DFT results

Task: estimate the ωB97X-D3(BJ) result for gaseous FeF(CO)4⁻ (singlet, anion of: tetracarbonylfluoroiron).
Answer: θ_max(C–Fe–F) 180 °

Task: estimate the ωB97X-D3(BJ) result for gaseous FeF2(CO)3⁺ (sextet, cation of: tricarbonyldifluoroiron) (remark: a ground state's spin is unsure).
Answer: θ_max(C–Fe–F) 118 ° and θ(F–Fe–F) 127 °

Task: estimate the ωB97X-D3(BJ) result for gaseous FeF(CO)4⁺ (quintet, cation of: tetracarbonylfluoroiron) (remark: a ground state's spin is unsure).
Answer: θ_max(C–Fe–F) 114 °